{"formula": "Cl3CsNb", "sg": "P6_3/mmc", "xc": "TASK", "remark": "doubtful: the k-mesh, or the interpolation on it, may be too coarse", "D(E) averaged from about 0.2 eV below to about 0.2 eV above EF [states/eV per atom]": 0.055}
{"formula": "BiAsTe", "sg": "Pnma", "xc": "WC", "remark": "doubtful: the gap is so narrow that the bands may be crossed or inverted", "calculated VBM–CBM gap [eV]": 0.05}
{"formula": "Fe3GeTe2", "sg": "P63/mmc", "xc": "PBEsol+DMFT", "largest persistent d-electron local moment in the paramagnet [μ_B]": 1.998, "maximum instantaneous local moment of a d shell [μ_B]": 2.442, "QP mass enhancement": 3.712}
{"formula": "Ni2O5Sr3", "sg": "Cmmm", "xc": "DFT (PBEsol)", "remark": "doubtful", "atomic volume [Å³/atom]": 13.4}